A neutral H interstitial (H$_\text{i}$) in monoclinic Hf$_6$ZrN$_7$ (space group C2/m, monoclinic) (relative to the pure elements, supercell of 42 atoms) was studied in TM (remark: doubtful: it includes the strain energy of another functional's geometry), where its defect formation energy equals 1.15 eV. Mn3Co (space group Fm-3m) was studied in DFT (PBEsol) (remark: doubtful), where its mean density of states in a window of roughly ±0.2 eV centred on E$_F$ equals 1.021 states/eV per atom, its average electron speed at the Fermi level equals 1.946 10⁵ m/s, its spin polarization near the Fermi level equals 62.70 %, its polycrystalline shear modulus in the Voigt-Reuss-Hill approximation equals 98.84 GPa, its E$_{Hill}$ equals 254.3 GPa and its c$_{11}$ equals 285.6 GPa. Within r2SCAN meta-GGA, the (100) face of orthorhombic NbVN$_2$ (space group Imm2, orthorhombic) (thickness t = 5.7 Å) (remark: doubtful) is found to have a maximum local spin moment of 1.553 Bohr magnetons. Within r2SCAN+D3(BJ), a sheet of TaV3Te8 (space group R-3m) (1 layer) is found to have a mean nearest-neighbour distance of 2.734 Å, a thickness between the outermost atoms of 3.465 Å and a lattice parameter a of 7.394 Å. Within HSE06 hybrid DFT, a (100) thin film of RuRh$_8$ (film thickness ~8 Å, {110}-oriented with respect to the parent cubic axes) is found to have a calculated energy band gap of 0.00 eV. The (10$\bar{1}$0) face of hexagonal TaReSi (space group P$\bar{6}$2m, hexagonal) (thickness t = 5.9 Å) was studied in HSE06 hybrid DFT (remark: doubtful: it includes the strain energy of another functional's geometry), where its surface energy equals 2.90 J m⁻². monoclinic Ga$_7$P$_2$As$_2$Sb$_3$ (space group Cm, monoclinic) was studied in r2SCAN meta-GGA, where its lattice parameter a equals 29.45 Å, its unit-cell parameter b equals 4.109 Å and its unit-cell edge length c equals 5.767 Å. Within TASK, a neutral P-on-S antisite in Cs2Al2P2S (space group C2/m) (35-atom cell) is found to have a total spin magnetic moment of the cell of 1 Bohr magnetons and a maximum local spin moment of 0.378 Bohr magnetons. Within optPBE-vdW, a neutral As-on-Sb antisite defect (AsSb) in rhombohedral InAl$_3$As$_3$Sb (space group R3m, rhombohedral) (relative to the pure elements, supercell of 32 atoms) is found to have a defect formation energy of -0.71 eV. Within DFT (PBEsol), orthorhombic Fe$_6$Ga$_4$Si$_3$Ge$_5$ (space group Amm2, orthorhombic) is found to have a calculated energy band gap of 0.00 eV. Within OFR2, a Zr dopant on a vanadium site (Zr$_\text{V}$) in tetragonal V$_4$Cr$_3$Ir (space group P4/mmm, tetragonal) (substituted fraction x = 1/16) is found to have a mean density of states in a window of roughly ±0.4 eV centred on E$_F$ of 0.641 states/eV per atom. Within MS-B86bl, triclinic InAgAs$_2$ (space group P$\bar{1}$, triclinic) is found to have a volume per atom of 22.5 Å3/atom.